Simulation summary

At the r²SCAN level, Ba3Cu2O5 (Immm) shows an average Bader volume per Ba atom of 23.0 Å³, an average Bader volume per Cu atom of 12.8 Å³ and an average Bader volume per O atom of 13.5 Å³.

According to r2SCAN+rVV10 shifted to the HSE06 gap, BaEr2Te4 (Pnma) has a refractive index n along [100] at λ = 589 nm of 3.08, a refractive index nb at 589 nm of 3.23 and a c-axis refractive index at 589 nm of 3.16.

According to r2SCAN+U+rVV10, CoCl2·2H2O (C2/m) has a principal EFG component Vzz at the Cl site of -4.64 ×10²¹ V/m², a quadrupole asymmetry parameter for chlorine of 0.52, an absolute value of the nuclear quadrupole coupling constant of chlorine of 9.16 MHz and a highest Cl NQR frequency of 4.78 MHz.

According to r2SCAN+U, TiMn7Ca5Sr3O24 (Cm) has an electron DOS effective mass of 1.5 m0, an effective density of states at the conduction band edge at 300 K of 4.5e+19 per cm³, an energy separation to the next conduction band of the same spin of 0.00 eV, a separation between the spin-up and spin-down conduction band minima of 0.00 eV, an effective mass (holes) of 1.4 m0 and a density-of-states mass md* for holes of 1.4 m0.

At the r²SCAN level, MgAgAs-type PbAuY shows a bulk modulus B of 80 GPa.

According to r2SCAN+rVV10, Bi4SnIn6 (P-6m2) has an imaginary part of the interband dielectric function at 3 eV of 11 and an imaginary part of the interband dielectric function at 5 eV of 2.5.

At the r²SCAN level, SrPd4Ag2 (I4/mmm) shows a principal EFG component Vzz at the Sr site of -0.29 ×10²¹ V/m², a quadrupole asymmetry parameter for strontium of 0.00, an absolute value of the nuclear quadrupole coupling constant of strontium of 2.11 MHz, a highest Sr NQR frequency of 0.352 MHz, a principal EFG component Vzz at the Pd site of 4.92 ×10²¹ V/m² and a quadrupole asymmetry parameter for palladium of 0.81.

According to r²SCAN, Zn3TiSc2 (P4/mmm) has a principal EFG component Vzz at the Sc site of -0.77 ×10²¹ V/m², a quadrupole asymmetry parameter for scandium of 0.30, an absolute value of the nuclear quadrupole coupling constant of scandium of 4.09 MHz, a highest Sc NQR frequency of 0.868 MHz, a principal EFG component Vzz at the Ti site of -0.92 ×10²¹ V/m² and a quadrupole asymmetry parameter for titanium of 0.78.

At the r2SCAN+U level, K2NaMoF6 (Fm-3m) shows a per-atom electron population of the occupied K(3p) states of 6.0, a mean energy of the filled potassium 3p states measured from the valence band edge of -12.87 eV, a per-atom electron population of the occupied Mo(4d) states of 3.9, a mean energy of the filled molybdenum 4d states measured from the valence band edge of -2.54 eV, a per-atom electron population of the occupied F(2p) states of 5.7 and a mean energy of the filled fluorine 2p states measured from the valence band edge of -4.25 eV.

According to r2SCAN+rVV10, SeO2 (P42/mbc) has an electron effective mass in the ab plane of 1.3 m0 and an effective mass of electrons along the crystallographic c axis of 0.38 m0.

At the r²SCAN level, MnP-type PdGe (Pnma) shows a per-atom electron population of the occupied Pd(4d) states of 9.2, an occupied Pd 4d band center relative to the Fermi level of -4.02 eV, a per-atom electron population of the occupied Ge(4s) states of 1.5, an occupied Ge 4s band center relative to the Fermi level of -8.95 eV, a per-atom electron population of the occupied Ge(4p) states of 2.6 and an occupied Ge 4p band center relative to the Fermi level of -3.96 eV.

According to r²SCAN, BiNiZr3 (P21/m) has an avg. Bader charge (Zr) of 1.05 e, an avg. Bader charge (Ni) of -1.51 e and an avg. Bader charge (Bi) of -1.65 e.

At the HSE level, AuNpP2O8 (P-1) shows a calculated smallest direct gap of 1.41 eV.

At the r²SCAN level, Ir5Sc2P2 (P4/mmm) shows a P–P nearest-neighbor distance of 2.21 Å, a minimum Ir–P interatomic distance of 2.29 Å, an Ir–Ir nearest-neighbor distance of 2.83 Å and a minimum Sc–Ir interatomic distance of 2.83 Å.

At the r²SCAN level, Zn3AgHf8 (P4/mmm) shows a N_5d(EF) of Hf in states/(eV·Hf atom) of 0.65, a N_4d(EF) of Ag in states/(eV·Ag atom) of 0.048 and a N_3d(EF) of Zn in states/(eV·Zn atom) of 0.014.

According to r2SCAN+rVV10 shifted to the HSE06 gap, SnLiNaSe2 (C2/m) has a calculated absorption onset relative to the band gap of 0.12 eV, a photon energy hν at the 10 per micron onset of direct absorption of 2.71 eV, an α at 589 nm (direct transitions only) of 1.6 per μm and a η_max of an ideal 0.5 μm thick solar cell (direct transitions only) of 22.0 %.